Q: What does r2SCAN+rVV10 give for WF<sub>6</sub> adsorbed on a diamond (111) slab with each outermost C capped by one H (molecular adsorption, coverage 1.14 nm⁻²) (remark: not checked against measurements; the gap nearly closes, so it's sensitive to the cell and method)?
A: The E<sub>ads</sub> (negative for stable adsorption) is -0.45 eV.

Q: What does RPBE-D3//r2SCAN+rVV10 give for SiH3(NMe2) adsorbed on Ge(110), with one H on each top Ge atom (molecular adsorption, coverage 0.74 nm⁻²) (remark: not checked against measurements)?
A: The E<sub>ads</sub> (negative for stable adsorption) is -0.35 eV.

Task: estimate the r2SCAN+rVV10//rev-vdW-DF2 result for CpH adsorbed on Ir(100) (remark: the same calculation in rev-vdW-DF2 missed its lab check).
Answer: adsorption energy (negative values indicate binding) -3.44 eV and formation energy w.r.t. CH<sub>4</sub>(g) + H<sub>2</sub>(g) 3.33 eV

Q: What does r2SCAN+rVV10//rev-vdW-DF2 give for SiH3Cl adsorbed on Si-terminated IrSi(011) (axes b < a < c) precovered with 8.9 Cl per nm² (1.57 nm² cell) (remark: the same calculation in rev-vdW-DF2 missed its lab check on clean surfaces)?
A: The adsorption energy (negative values indicate binding) is -0.32 eV.

Q: What does optB88-vdW//rev-vdW-DF2 give for HCl adsorbed on Ni-terminated δ-Ni2Si(100) (axes b < a < c) precovered with 11.5 H per nm² (1.05 nm² cell) (remark: the same calculation in rev-vdW-DF2 missed its lab check on clean surfaces; an adsorbed state may be short-lived)?
A: The adsorption energy (negative values indicate binding) is -0.28 eV and the weakening of adsorption relative to the clean surface (positive if weaker) is 0.21 eV.

Task: estimate the r2SCAN+rVV10 result for CH4 adsorbed on fluorinated wurtzite ZnO(0001), with 5.6 bridging F per nm² (coverage 0.92 per nm², intact) (remark: not checked against measurements; the slab has an unscreened polarization field).
Answer: E<sub>ads</sub> (negative for stable adsorption) -0.35 eV

Task: estimate the r2SCAN+rVV10//rev-vdW-DF2 result for Al(C<sub>2</sub>H<sub>5</sub>)<sub>3</sub> adsorbed on the Al-terminated (110) face of Al<sub>3</sub>Ti after preadsorption of 2.9 N(CH<sub>3</sub>)<sub>2</sub> species per nm² (slab area 1.4 × 10⁻¹⁴ cm² per cell) (remark: the same calculation in rev-vdW-DF2 missed its lab check on clean surfaces; it may split as it lands).
Answer: adsorption energy (negative values indicate binding) -0.84 eV

Task: estimate the RPBE//rev-vdW-DF2 result for Ru(acac)2(CO)2 adsorbed on Ru(0001) precovered with 13.2 Al per nm² (1.59 nm² cell, acac: acetylacetonate) (remark: the same calculation in rev-vdW-DF2 missed its lab check on clean surfaces; the surface itself rearranges; the search may have missed a lower arrangement of the layer).
Answer: adsorption energy (negative values indicate binding) -0.03 eV

Q: What does rev-vdW-DF2//r2SCAN+rVV10 give for W(CO)<sub>6</sub> on the bare (111) surface of bixbyite Y<sub>2</sub>O<sub>3</sub> (molecular adsorption, coverage 0.52 nm⁻²) (remark: not checked against measurements)?
A: The E<sub>ads</sub> (negative for stable adsorption) is -1.73 eV.

Task: estimate the RPBE-D3//r2SCAN+rVV10 result for SiHCl<sub>3</sub> on Si<sub>0.5</sub>Ge<sub>0.5</sub>(100) where every dimer has OH on its Si atom and H on its Ge atom, these alternating sides along the row (molecular adsorption, coverage 0.82 nm⁻²) (remark: not checked against measurements; one random arrangement of the alloy; at best metastable, as a reacted form is lower in r2SCAN+rVV10).
Answer: E<sub>ads</sub> (negative for stable adsorption) -0.42 eV

Q: What does optB88-vdW//rev-vdW-DF2 give for SiH<sub>4</sub> adsorbate on RhSi(011) in the MnP structure type (axis setting b < a < c), Si-terminated and precovered with 12.6 Si atoms per nm² (slab area 1.58 × 10⁻¹⁴ cm² per cell) (remark: the same calculation in rev-vdW-DF2 missed its lab check on clean surfaces; the search may have missed a lower arrangement of the layer)?
A: The adsorption energy (negative values indicate binding) is -0.32 eV.

Task: estimate the r2SCAN+rVV10 result for NO on the rutile SnO<sub>2</sub> (110) surface, bare (molecular adsorption, coverage 0.78 nm⁻²) (remark: not checked against measurements; a self-trapped state could be lower; the gap nearly closes, so it's sensitive to the cell and method; depends on the slab's thickness).
Answer: E<sub>ads</sub> (negative for stable adsorption) -0.59 eV

Task: estimate the rev-vdW-DF2 result for CH<sub>3</sub>NCH<sub>2</sub> on Si-terminated Mo<sub>3</sub>Si(110) with 14.8 preadsorbed Si atoms per nm² (slab area 1.35 × 10⁻¹⁴ cm² per cell) (remark: this method missed its lab check on clean surfaces; the surface itself rearranges; the layer has a lower arrangement that the search missed).
Answer: adsorption energy (negative values indicate binding) -1.90 eV and weakening of adsorption relative to the clean surface (positive if weaker) -0.22 eV

Task: estimate the rev-vdW-DF2 result for HCOOH adsorbed on Mo(321) precovered with 2.4 (Cp) per nm² (1.67 nm² cell) (remark: this method missed its lab check on clean surfaces; the layer has a lower arrangement that the search missed).
Answer: adsorption energy (negative values indicate binding) -1.63 eV

Task: estimate the rev-vdW-DF2//r2SCAN+rVV10 result for β-Si<sub>3</sub>N<sub>4</sub>(0001) with 6.0 Cl and 6.0 NH per nm² and adsorbed O<sub>2</sub> (molecular adsorption, coverage 0.67 nm⁻²) (remark: not checked against measurements).
Answer: E<sub>ads</sub> (negative for stable adsorption) -0.08 eV

Q: What does optB88-vdW//rev-vdW-DF2 give for adsorbed SiH<sub>3</sub>CH<sub>3</sub> on tetragonal WSi<sub>2</sub>(112) (Si termination, 8.0 Cl/nm² preadsorbed) (slab area 1.24 × 10⁻¹⁴ cm² per cell) (remark: the same calculation in rev-vdW-DF2 missed its lab check on clean surfaces; the surface itself rearranges; the layer rearranges into a lower form than its reference; may include a further rebuilding of the surface)?
A: The adsorption energy (negative values indicate binding) is -0.38 eV and the weakening of adsorption relative to the clean surface (positive if weaker) is 0.00 eV.

Task: estimate the r2SCAN+rVV10//rev-vdW-DF2 result for SiH2I2 adsorbed on Ni/Si-terminated NiSi(111) precovered with 6.9 Cl per nm² (1.16 nm² cell) (remark: the same calculation in rev-vdW-DF2 missed its lab check on clean surfaces; it may split as it lands).
Answer: adsorption energy (negative values indicate binding) -0.49 eV

Task: estimate the r2SCAN+rVV10 result for GaMe3 adsorbed on hydroxylated tetragonal SrTiO3(001), SrO-ended, with 3.3 OH that bridge two Sr and 3.3 lattice OH per nm² (coverage 0.83 per nm², intact) (remark: not checked against measurements; the real surface's reconstruction is left out; the surface is metastable, as it has a lower form; a bond of the surface opens).
Answer: E<sub>ads</sub> (negative for stable adsorption) -1.88 eV

Q: What does RPBE//rev-vdW-DF2 give for CO adsorbed on Si-terminated NiSi2(111) precovered with 10.4 Si per nm² (1.15 nm² cell) (remark: the same calculation in rev-vdW-DF2 missed its lab check on clean surfaces)?
A: The adsorption energy (negative values indicate binding) is 0.20 eV.

Q: What does ωB97M-V//r2SCAN+rVV10 give for SiH2(NHtBu)2 adsorbed on a free monolayer of WSe2 (molecular adsorption, coverage 0.66 nm⁻²) (remark: not checked against measurements)?
A: The E<sub>ads</sub> (negative for stable adsorption) is -0.80 eV.

Q: What does HSE06-D3//r2SCAN+rVV10 give for SiH2(NEt2)2 adsorbed on hydroxylated β-Ga2O3(010), with 5.8 terminal OH and 5.8 bridging OH per nm² (molecular adsorption, coverage 0.49 nm⁻²) (remark: not checked against measurements; at best metastable, as a reacted form is lower in r2SCAN+rVV10)?
A: The E<sub>ads</sub> (negative for stable adsorption) is -1.08 eV.

Task: estimate the optB88-vdW//rev-vdW-DF2 result for adsorbed MoBr<sub>4</sub> on tetragonal MoSi<sub>2</sub>(112) (Si termination, 7.3 H/nm² preadsorbed) (slab area 1.24 × 10⁻¹⁴ cm² per cell) (remark: the same calculation in rev-vdW-DF2 missed its lab check on clean surfaces; the surface itself rearranges; the layer rearranges into a higher form than its reference, and a lower one may exist).
Answer: adsorption energy (negative values indicate binding) -1.74 eV

Q: What does optB88-vdW//rev-vdW-DF2 give for RuF5 adsorbed on the Ru/Si-terminated (110) facet of RuSi with CsCl-type structure at an H precoverage of 10.3 per nm² (0.97 nm² cell) (remark: the same calculation in rev-vdW-DF2 missed its lab check on clean surfaces; the layer rearranges into a higher form than its reference, and a lower one may exist; it may split as it lands)?
A: The adsorption energy (negative values indicate binding) is -4.69 eV.

Task: estimate the r2SCAN+rVV10//rev-vdW-DF2 result for AlCl3 on θ-CuAl2(101), Al/Cu termination (remark: the same calculation in rev-vdW-DF2 missed its lab check).
Answer: adsorption energy (negative values indicate binding) -1.78 eV and formation energy with Al(s), HCl(g) and H<sub>2</sub>(g) as reference states -4.90 eV